Simulation summary

| crystal | space group | method | result |
|---|---|---|---|
| NiAuSn4 | P4/mmm | PBEsol+DMFT | highest long-lived on-site d-electron moment in the paramagnetic (PM) phase 0.043 μB; maximum equal-time d-shell moment 0.953 μB; quasiparticle mass enhancement 1/Z 1.074 |
| MgCd3STe3 | Pm | DFT (r2SCAN) | a-axis length 7.764 Å; b-axis lattice constant 4.504 Å; unit-cell parameter c 7.772 Å; ρ 5.021 g/cm³; ⟨dNN⟩ 2.672 Å; conventional unit-cell parameter β 109.1 degrees |
| Li₂ScGaTe₄ | I-4, tetragonal | vdW-DF3-opt1 | computed energy band gap 1.29 eV |
| SrPdSi | P6₃/mmc, hexagonal | optPBE-vdW | lowest ω_opt(Γ) (< 0 if imaginary) 65.15 1/cm |